Q: What does PBEsol give for NiPt5As (P4/mmm, tetragonal)?
A: The density of states N(E) averaged over approximately EF ± 0.4 eV is 1.050 states/eV per atom and the maximum site-projected spin moment is 0.789 μ_B.

Q: What does r2SCAN give for GaBNSb (P3m1, trigonal) (under an applied pressure of 3 GPa)?
A: The density of states N(E) averaged over approximately EF ± 0.4 eV is 0.135 states/eV per atom.

Q: What does r2SCAN give for Zn4Rh8CdMgSi2 (I4/mmm, tetragonal)?
A: The density of states N(E) averaged over approximately EF ± 0.4 eV is 0.313 states/eV per atom, the G_VRH is 89.62 GPa, the Hill-averaged Young's modulus is 232.7 GPa, the C11 is 306.2 GPa, the C12 is 145.7 GPa and the C13 is 142.1 GPa.

Task: estimate the MVS result for Al3NiNb2 (P6_3/mmc, hexagonal) ((10-10) in-plane biaxial strain of +2.4%).
Answer: density of states N(E) averaged over approximately EF ± 0.4 eV 0.502 states/eV per atom

Task: estimate the HSEsol result for Co6W7 (R-3m, rhombohedral) ((10-10) in-plane biaxial strain of +2.4%).
Answer: density of states N(E) averaged over approximately EF ± 0.4 eV 0.518 states/eV per atom

Task: estimate the mBEEF result for FeSbO4 (I4_1md, tetragonal) (NM calculation).
Answer: density of states N(E) averaged over approximately EF ± 0.4 eV 0.541 states/eV per atom

Task: estimate the HISS result for InCu3AuAg (P3m1, trigonal).
Answer: density of states N(E) averaged over approximately EF ± 0.4 eV 0.229 states/eV per atom

Q: What does SCAN give for In4AuNi7 (P-6m2, hexagonal) (remark: doubtful: the cell isn't fully relaxed)?
A: The density of states N(E) averaged over approximately EF ± 0.4 eV is 0.685 states/eV per atom.

Task: estimate the OFR2 result for Pt4HfSe7Te3 (P3m1, trigonal) (in the unit cell of HfSn4Se7Te3).
Answer: density of states N(E) averaged over approximately EF ± 0.4 eV 0.277 states/eV per atom

Task: estimate the BEEF-vdW result for W12MoNb2Ta (Fmmm, orthorhombic) (under an applied pressure of 12 GPa).
Answer: density of states N(E) averaged over approximately EF ± 0.4 eV 0.424 states/eV per atom

Q: What does PBEsol give for Ag7PrO12 (Im-3, cubic) (ε_[110] = +1.5%, uniaxial)?
A: The density of states N(E) averaged over approximately EF ± 0.4 eV is 0.347 states/eV per atom, the E(ε) − E(0) is 0.996 meV atom⁻¹ and the σ (uniaxial, tension positive) is 1.888 GPa.

Q: What does r2SCAN give for Zr6C2O (P42/mnm) (on the lattice of Ti6C2O)?
A: The density of states N(E) averaged over approximately EF ± 0.4 eV is 0.469 states/eV per atom.

Task: estimate the PBEsol result for H4CoNBr3 (P6_3, hexagonal).
Answer: density of states N(E) averaged over approximately EF ± 0.4 eV 0.423 states/eV per atom, DOS spin polarization near EF -63.65 % and maximum site-projected spin moment 2.376 μ_B

Q: What does PBEsol give for Ni3Fe2Ge (P-3m1, trigonal) (remark: doubtful: the cells may differ in a second way, such as a distortion that only some of them made, so their differences needn't come from the stated change)?
A: The density of states N(E) averaged over approximately EF ± 0.4 eV is 0.850 states/eV per atom, the DOS spin polarization near EF is -38.61 % and the maximum site-projected spin moment is 2.654 μ_B.

Task: estimate the LDA result for W3TaSe8 (Imm2, orthorhombic) (ε_[100] = +1.5%, uniaxial).
Answer: density of states N(E) averaged over approximately EF ± 0.4 eV 0.281 states/eV per atom

Q: What does AM05 give for Pd2Au8InSn (P-1)?
A: The density of states N(E) averaged over approximately EF ± 0.4 eV is 0.316 states/eV per atom.

Q: What does r²SCAN+D3(BJ) give for MoWNb2Se8 (Pmm2, orthorhombic) (ε_[100] = +0.75%, uniaxial)?
A: The density of states N(E) averaged over approximately EF ± 0.4 eV is 0.396 states/eV per atom, the E(ε) − E(0) is 0.434 meV atom⁻¹ and the σ (uniaxial, tension positive) is 1.108 GPa.

Q: What does rev-vdW-DF2 give for HfTi2Zn2Al2 (C2/m) (+2.25% biaxial strain in the (001) plane) (remark: doubtful: the average over energy may be far from the value at the Fermi level itself, and can even change the other way)?
A: The density of states N(E) averaged over approximately EF ± 0.4 eV is 0.783 states/eV per atom.

Task: estimate the PBEsol result for ZrPt2Sn (P42/mmc).
Answer: density of states N(E) averaged over approximately EF ± 0.4 eV 0.623 states/eV per atom

Q: What does LDA give for CrWN2 (Cm) (-2.25% biaxial strain in the (001) plane)?
A: The density of states N(E) averaged over approximately EF ± 0.4 eV is 0.625 states/eV per atom and the maximum site-projected spin moment is 1.222 μ_B.

Task: estimate the optB88-vdW result for Pt2Hf2Se5Te3 (Pm, monoclinic).
Answer: density of states N(E) averaged over approximately EF ± 0.4 eV 0.263 states/eV per atom

Task: estimate the r2SCAN result for AgCo2S4 (Fd-3m, cubic) (under an applied pressure of 2.5 GPa).
Answer: density of states N(E) averaged over approximately EF ± 0.4 eV 0.466 states/eV per atom

Task: estimate the PBEsol result for In8Sb2AsP3 (Pm, monoclinic).
Answer: density of states N(E) averaged over approximately EF ± 0.4 eV 0.354 states/eV per atom, G_VRH 26.01 GPa, Hill-averaged Young's modulus 68.17 GPa, Poisson's ratio (Voigt–Reuss–Hill average) 0.310, longitudinal wave speed cL in a polycrystal 3.779 km/s and polycrystalline transverse sound velocity 1.982 km/s

Q: What does HSE06 give for Au9PdAg2 (C2/m, monoclinic)?
A: The density of states N(E) averaged over approximately EF ± 0.4 eV is 0.251 states/eV per atom.

Q: What does LDA give for BiCoRh2 (I4/mmm, tetragonal) (↑↑ spin arrangement)?
A: The density of states N(E) averaged over approximately EF ± 0.4 eV is 0.955 states/eV per atom, the DOS spin polarization near EF is -41.36 % and the maximum site-projected spin moment is 1.542 μ_B.

Q: What does N12 give for PdPt4FeSb (P4/mmm, tetragonal)?
A: The density of states N(E) averaged over approximately EF ± 0.4 eV is 0.655 states/eV per atom and the maximum site-projected spin moment is 3.130 μ_B.

Task: estimate the PBEsol result for NiCu3Ru2W2 (Fmmm, orthorhombic).
Answer: density of states N(E) averaged over approximately EF ± 0.4 eV 0.753 states/eV per atom

Task: estimate the r²SCAN+rVV10 result for Mo3TaTe8 (Imm2, orthorhombic).
Answer: density of states N(E) averaged over approximately EF ± 0.4 eV 0.344 states/eV per atom

Task: estimate the PBEsol result for Ta2TiWCo8 (P-4m2) (at 6 GPa).
Answer: density of states N(E) averaged over approximately EF ± 0.4 eV 1.430 states/eV per atom, DOS spin polarization near EF -6.39 % and maximum site-projected spin moment 0.218 μ_B

Task: estimate the PBEsol result for Sn6Ge5Si (P3m1) (-0.8% biaxial strain in the (0001) plane).
Answer: density of states N(E) averaged over approximately EF ± 0.4 eV 0.205 states/eV per atom and avg. in-plane stress (+ = tension) -0.783 GPa

Q: What does MS-PBEl give for Al6Co (R-3m, rhombohedral) (ferromagnetic (0001) sheets with alternating magnetization)?
A: The density of states N(E) averaged over approximately EF ± 0.4 eV is 0.434 states/eV per atom and the maximum site-projected spin moment is 0.835 μ_B.

Q: What does vdW-DF-cx give for pyrite-type IrO2?
A: The density of states N(E) averaged over approximately EF ± 0.4 eV is 0.620 states/eV per atom.